[r2SCAN+rVV10] monoclinic S1 Se2 in #14, temperature: 300: r2SCAN-BTE phonon thermal conductivity at 300 K, maximised over all directions = 2.21 W/mK, lattice contribution to the thermal conductivity at 300 K (directional average, single isotope per element, r2SCAN + BTE) = 1.01 W/mK, fractional four-phonon contribution to the inverse lifetime of heat-carrying phonons at 300 K from Boltzmann transport theory at the r2SCAN level = 17.3 %, thermal-conductivity-weighted median phonon mean free path at 300 K from r2SCAN BTE calculations = 4.8 nm
[r2SCAN's bands fitted to HSE06's (with spin-orbit coupling)] monoclinic Mg1 Sb4 Zn1 in #7, temperature: 900, bands: hse06, carriers: holes, doping: 19: electronic band gap used (HSE06 hybrid functional, spin-orbit effects included) = 1.25 eV
[DFT (r2SCAN)] trigonal Ga2 N4 Sr1 Ti1 in #152, (101̄0) facet: γ_surf = 1.70 J/m^2
[r2SCAN0] Cd2SiO4 in R-3 (remark: without LO-TO splitting): highest phonon wavenumber at q = 0 (without LO–TO splitting) = 995 1/cm
[r2SCAN+U] orthorhombic Cd3 Mn1 O4 in #65: magnetization M = 0.00 Bohr magnetons per atom
[DFT (r2SCAN)] FeCoP2 in Pmn21: modulus of rigidity = 145 GPa, Young's modulus (Y) = 356 GPa
[DFT (r2SCAN)] cubic Mo1 Tc2 Ti1 in #225: modulus of rigidity = 128 GPa, Young's modulus (Y) = 331 GPa
[r2SCAN+rVV10] tetragonal Au2 Cd2 Cs1 in #139, (1 1 6) facet: vacuum work function = 3.08 eV
[DFT (r2SCAN)] rhombohedral Mg2 Rh3 Si1 in #166: magnetization M = 0.00 Bohr magnetons per atom
[DFT (r2SCAN)] trigonal C1 F2 Y2 in #164: magnetization M = 0.00 Bohr magnetons per atom
[DFT (r2SCAN)] tetragonal Si3 Tc5 in #140: modulus of rigidity = 113 GPa, Young's modulus (Y) = 298 GPa
[DFT-PBEsol] trigonal Co2 Mn1 in #164: average current spin polarisation with electron–phonon scattering alone = 23 %, largest phonon-limited transport spin polarisation along any direction = 25 %, magnitude of the average transport spin polarization (electron–phonon scattering only) = 23 %, phonon-limited resistivity along the most conductive direction at 300 K = 17.12 μΩ·cm